| Compound | Case | Functional | Remark | Imaginary wavenumber of the unstable mode along the path with the membrane kept stationary [1/cm] |
|---|---|---|---|---|
| isolated CO molecule on unsupported graphene with a V6 pore (one hexagon removed) lined by 6 N atoms in place of C | activated complex for permeation | r2SCAN+rVV10 | within the noise | 81 |
| one Ar atom on free-standing monolayer h-BN with a four-atom hole (one N and its three neighbours) whose 6 rim atoms are replaced by O | at the transition state for passing through | r2SCAN+rVV10 | within the noise | 90 |